DFT results

PdAg2F (palladium silver fluoride) [P-6m2] by r2SCAN meta-GGA -> lightness in the CIE L*a*b* color space 68, a* 2, CIELAB yellow-blue coordinate b* 8, metric chroma C*_ab 8
Ca-Cu-Al compound CaCu6Al6 [Immm] by r2SCAN meta-GGA -> lightness in the CIE L*a*b* color space 81, a* 1, CIELAB yellow-blue coordinate b* 0.00, metric chroma C*_ab 1
Sc2AuZn3 [Fmmm] by r2SCAN meta-GGA -> lightness in the CIE L*a*b* color space 76, a* 6, CIELAB yellow-blue coordinate b* 5, metric chroma C*_ab 7
tetragonal PdO [P42/mmc] by r2SCAN meta-GGA -> lightness in the CIE L*a*b* color space 69, a* -3, CIELAB yellow-blue coordinate b* -3, metric chroma C*_ab 4